r²SCAN run on D019 Fe3Sn (P63/mmc), 119Sn Mössbauer spectrum finished: δ(Sn) relative to CaSnO₃ or SnO₂ = 1.51 mm/s, QS(Sn) = 0.00 mm/s, electric field gradient (EFG) V_zz at tin nuclei = 0.03 ×10²¹ V/m², asymmetry parameter η of the Sn EFG tensor = 0.00